Calculations on an unsupported 6-cation-layer HfO$_2$ (101) slab cleaved from the tetragonal P42/nmc phase (planes indexed in a 3.6 Å × 3.6 Å × 5.2 Å cell, no surface passivation, 2 substitutional Lu (Hf site, 2nd cation layer) and 1 vacant O site per 45 Å² cell) with r²SCAN on r²SCAN+rVV10 geometries (remark: the same calculation in r2SCAN+rVV10 missed its lab check; the doped film is only metastable; includes the doped film's leaving its phase with the dopants in the middle) yield a segregation energy from the film's middle (negative if favorable) of -0.09 eV per Lu.